Computed values

Cs2HgF4 (space group I4/mmm), holes / r2SCAN with spin–orbit coupling / (PF/τ)_max (300 K) 22 ×10¹⁰ W/(m K² s) / (PF/τ)_max (600 K) 49 ×10¹⁰ W/(m K² s) / (PF/τ)_max (900 K) 65 ×10¹⁰ W/(m K² s)
As₂K₂Ni (space group Cmcm), n-type carriers / r2SCAN with spin–orbit coupling (remark: The undoped crystal's own electrons and holes change the coefficient by 10 μV/K or more up to 10¹⁸ per cm³ at 300 K, up to 10¹⁹ at 600 K and up to 10²⁰ at 900 K, and the second set's often at heavier doping and lower temperature too. Those values hang on the gap, and on giving electrons and holes the same relaxation time. r2SCAN usually makes a gap too narrow. HSE06 gives these bands a gap of 1.41 eV) / (PF/τ)_max (300 K) 17 ×10¹⁰ W/(m K² s) / (PF/τ)_max (600 K) 47 ×10¹⁰ W/(m K² s) / (PF/τ)_max (900 K) 68 ×10¹⁰ W/(m K² s)
BeCdGe₂P₄ (space group I-4), valence-band holes / r2SCAN with spin–orbit coupling / (PF/τ)_max (300 K) 13 ×10¹⁰ W/(m K² s) / (PF/τ)_max (600 K) 44 ×10¹⁰ W/(m K² s) / (PF/τ)_max (900 K) 82 ×10¹⁰ W/(m K² s)
Cu₂SSe₃SiZn (space group Cm), n-type carriers / r2SCAN with spin–orbit coupling / (PF/τ)_max (300 K) 4.1 ×10¹⁰ W/(m K² s) / (PF/τ)_max (600 K) 15 ×10¹⁰ W/(m K² s) / (PF/τ)_max (900 K) 32 ×10¹⁰ W/(m K² s)
CdHg₂S₃ (space group Cmc2₁), valence-band holes / HSE06 with spin–orbit coupling / highest power factor normalised by the relaxation time at room temperature with a Seebeck coefficient of magnitude no less than 100 microvolts per K 8.9 ×10¹⁰ W/(m K² s)
AlO₆Sc₃ (space group R-3), n-type carriers / HSE06 with spin–orbit coupling / (PF/τ)_max (300 K) 11 ×10¹⁰ W/(m K² s) / (PF/τ)_max (600 K) 25 ×10¹⁰ W/(m K² s) / (PF/τ)_max (900 K) 31 ×10¹⁰ W/(m K² s)
BiIrZr (space group F-43m), valence-band holes / r2SCAN with spin–orbit coupling (remark: The undoped crystal's own electrons and holes change the coefficient by 10 μV/K or more up to 10¹⁸ per cm³ at 600 K and up to 10¹⁹ at 900 K, and the second set's often at heavier doping and lower temperature too. Those values, of which some even have their sign reversed, hang on the gap, and on giving electrons and holes the same relaxation time. HSE06 gives these bands a gap of 0.77 eV) / highest power factor normalised by the relaxation time at room temperature with a Seebeck coefficient of magnitude no less than 100 microvolts per K 6.7 ×10¹⁰ W/(m K² s)
B₂K₃Nb₃O₁₂ (space group P31m), n-type carriers / r2SCAN with spin–orbit coupling / (PF/τ)_max (300 K) 5.4 ×10¹⁰ W/(m K² s) / (PF/τ)_max (600 K) 16 ×10¹⁰ W/(m K² s) / (PF/τ)_max (900 K) 30 ×10¹⁰ W/(m K² s)